Formula	Space group	Method	Remark	E_mix (ref. Sc4Ni3In and Sc4Ni3Sn, both R-3m) [meV atom⁻¹]
monoclinic Sc8Ni6InSn	P2/m	r²SCAN	doubtful: the cell and its end members may not have kept one structure	-1.002